Simulation summary

## Sc6GeS4 (Cmcm), (001) surface, ending in Sc over S and Sc
DFT (r2SCAN) results
WF: 3.08 eV

## tetragonal BaPd₂P₄(110) surface (I4/mmm), 2 P termination above 2 Pd
DFT (r2SCAN) results
WF: 5.29 eV

## orthorhombic Sc₂CrC₃(010) surface (Pbam), C termination above Sc
DFT (r2SCAN) results
WF: 3.65 eV

## hexagonal NdZnSn(101̄4) surface (P6₃/mmc), Zn termination above Sn
DFT (r2SCAN) results
WF: 3.76 eV

## tetragonal Ba₂CoAuN(100) surface (P4/mmm), a half-occupied layer of BaAu termination above BaCoN
DFT (r2SCAN) results
WF: 2.11 eV

## Heusler TmAu2In (Fm-3m), (100) surface, ending in half a plane of Au over TmIn
DFT (r2SCAN) results
WF: 4.31 eV

## orthorhombic Y₃Co₃Al(001) surface (Cmcm), YCo termination above Y
DFT (r2SCAN) results
WF: 3.17 eV

## hexagonal BaAg₅(101̄1) surface (P6/mmm), Ag termination above Ag and BaAg₂
DFT (r2SCAN) results
WF: 3.82 eV

## tetragonal CrAu₄(101) surface (I4/m), a half-occupied layer of Cr termination above Au
DFT (r2SCAN) results
WF: 4.35 eV

## HfSb (P213), (100) surface, ending in HfSb over HfSb
DFT (r2SCAN) results
WF: 4.05 eV

## hexagonal SrV₆O₁₁(101̄1) surface (P6₃/mmc), O (out of 4 O) termination above V
DFT (r2SCAN) results
WF: 3.39 eV

## monoclinic Y₃RhSi₃(201̄) surface (C2/m), Y termination above YSi
DFT (r2SCAN) results
WF: 2.64 eV